Computed values

Q: What does DFT (PBEsol) give for β-Y2Si2O7 (C2/m)?
A: The shortest Si nearest-neighbour distance is 1.631 angstrom and the longest Si bond length in the first coordination shell is 1.642 angstrom.